Computed values

Formula  Symmetry  Theory  Formation energy [eV per atom]
Cr2ZrTi2CP4  Imm2  PET-OMat-S (machine-learned potential)  -0.6